Hf2PtNi (P21/m) by mBEEF -> computed band gap 0.00 eV
Sc2MnRh3 (P-3m1, No. 164) by SCAN -> computed band gap 0.00 eV
C40 titanium disilicide (P6222, No. 180), biaxially strained by +1% in the (10-10) plane by MS-B86bl -> computed band gap 0.00 eV [experiment: unstrained TiSi2 (ε): band gap 0 eV (metallic, no gap)]
NaHg2LaP2 (P-3m1, No. 164) by hybrid DFT (HSE06) -> computed band gap 0.00 eV
Ti3Pt4Bi4 (I-42m, No. 121), biaxially strained by +1% in the (100) plane by DFT (PBEsol) -> computed band gap 0.22 eV
Al5As4Sb (I-4), +2.25% uniaxial strain along [001] by PBEsol+D3 -> computed band gap 1.23 eV
BeAg2HfS4 (I-42m, No. 121) by DFT (r2SCAN) -> computed band gap 2.19 eV
BaNiPb2 (Cmcm) by vdW-DF3-opt1 -> computed band gap 0.00 eV